DFT results

borosilicate glass (Si30B8O72 model, Si:B = 15:4), reaction B-O + H2 → B-H + H-O of one molecule with one B-O bond, at the transition state for a representative 1.37 Å B–O bond, attacked B coordinated by 3 O, leaving O by 1 B and 1 Si at 118° to the bond | r2SCAN+rVV10 (remark: the glass is a bond-switching model; the attacked bond doesn't fully break) | attacked-B Bader charge 2.35 e | Bader charge on the leaving O atom -1.54 e | atoms-in-molecules (AIM) net charge of the molecule's attacking hydrogen -0.56 e | Bader charge q(H) of the transferred atom 0.56 e
amorphous SiBCN (hydrogen content 8 at.%, cell composition Si28B24N54C8H10), reaction B-N + HBr → B-Br + H-N of one molecule with one B-N bond, at one 1.43 Å bond picked as typical, with the attacked B bonded to 2 N and 1 C, and the leaving N to 2 B and 1 Si at angles of 107° and 120° to the bond, with the molecule beside it, before it reacts | r2SCAN+rVV10 (remark: the glass is a bond-switching model) | attacked-B Bader charge 2.12 e | Bader charge on the leaving N atom -2.24 e | Bader effective charge of the Br atom originating from the molecule -0.38 e | Bader charge q(H) of the transferred atom 0.28 e